With r2SCAN+rVV10, we obtain for polar orthorhombic (Pca21) HfO2 with S on 6.25% of the anion sites (stress-free, Hf32O60S4 cell) a theoretical density of 10.337 g/cm³ and an effective polar-mode frequency of 281 cm⁻¹.
With HSE06 hybrid DFT, we obtain for Pd replacing Al in α-aluminum oxide [R-3c, #167] (charge -2, spin 1/2, about C1 symmetry, nucleus: O with 3 Al at 1.77 to 1.88 Å and 1 Pd at 2.43 Å, 2.43 Å from the atom with the most spin) an isotropic part of the ¹⁷O hyperfine tensor of -3.24 MHz, a ¹⁷O dipolar hyperfine coupling T (A∥ = a_iso + 2T) of -1.90 MHz, a nuclear quadrupole coupling constant of ¹⁷O of 3.25 MHz, a η of 0.55, a ∫(ρ↑ − ρ↓) dV over the atom's Voronoi cell of 0.007 electrons and a p contribution to the site's PAW-sphere spin magnetisation of 0.006 electrons.
Calculations on the etch step *Ta + *Br → TaBr(g) (the Ta is an adatom, and takes Br from the terrace) on Ta(110) + 0.8 Br nm⁻² (terrace) (1.23 nm² cell) with transition-state theory on RPBE//r2SCAN+rVV10 (remark: not checked against measurements; a higher saddle may lie on the way; its electronic state is in doubt; the products lie above the transition state) yield a base-10 logarithm of the rate constant over the barrier, in s⁻¹, at 25 °C of 5.6, a base-10 logarithm of the rate constant over the barrier, in s⁻¹, at 250 °C of 8.6 and a base-10 logarithm of the rate constant over the barrier, in s⁻¹, at 600 °C of 10.1.
Calculations on interstitial C in ZrSi2 [Cmcm] (another low site, C next to 3 Si and 2 Zr, 1.83 Å from the nearest ideal Si site) with r2SCAN meta-GGA yield a lowest of the three local vibrational mode energies of C (host atoms fixed) of 66 meV, a second-lowest of the three local vibrational mode energies of C (host atoms fixed) of 81 meV and an energy of the highest of the three local vibrational modes of C in a frozen host lattice of 93 meV.
Calculations on an individual Co adatom on Cu(110) at +1.5% (tensile) in-plane biaxial strain with transition-state theory on RPBE with r2SCAN+rVV10's prefactor (remark: not checked against measurements; the adatom is metastable, as it's lower once it enters or rearranges the surface) yield a site-to-site jump frequency per path along the easiest direction at 25 °C of 1.8e+07 s⁻¹, a site-to-site jump frequency per path along the easiest direction at 100 °C of 2e+08 s⁻¹, a site-to-site jump frequency per path along the easiest direction at 250 °C of 3e+09 s⁻¹ and a site-to-site jump frequency per path along the easiest direction at 400 °C of 1.3e+10 s⁻¹.
Calculations on an O atom (neighbours In at 2.08 Å (which has 5 O), In at 2.20 Å (6 O), In at 2.22 Å (5 O), In at 2.34 Å (5 O); 2.47 Å from the defect) at an O vacancy (charge +2; the missing O was bonded to 3 In and 1 Zn; nearest metals In at 2.2 Å, In at 2.4 Å, Zn at 2.7 Å, In at 2.7 Å and Zn at 2.9 Å) in a-In–Ga–Zn–O with cation ratio In:Ga:Zn = 3:1:1 with r2SCAN meta-GGA (remark: such values missed their lab check; a learned potential made the glass) yield a C_Q (e²qQ/h) of ¹⁷O of -2.36 MHz and a quadrupole asymmetry parameter η of 0.26.
Calculations on atomic Al adsorbed on Al/Rh-terminated RhAl(110) precovered with 5.9 P per nm² (1.01 nm² cell) with r2SCAN+rVV10//rev-vdW-DF2 (remark: the same calculation in rev-vdW-DF2 missed its lab check on clean surfaces; the surface itself rearranges) yield a formation energy, Al(s) reference of -0.81 eV and a change in adsorption energy relative to the clean surface (positive = weaker binding) of -0.26 eV.
Calculations on N diffusion along the Σ19 (116)[1-10] symmetric tilt grain boundary in bcc Mo with RPBE (remark: the same calculation in r2SCAN missed its lab check) yield an activation enthalpy of diffusion in the [1-10] direction, including any defect formation enthalpy of 0.75 eV, an activation enthalpy of diffusion in the [33-1] direction, including any defect formation enthalpy of 2.28 eV, an activation energy in the easiest direction minus the bulk value of 0.06 eV and an activation energy in the easiest direction minus the bulk value, plus the segregation energy of -1.82 eV.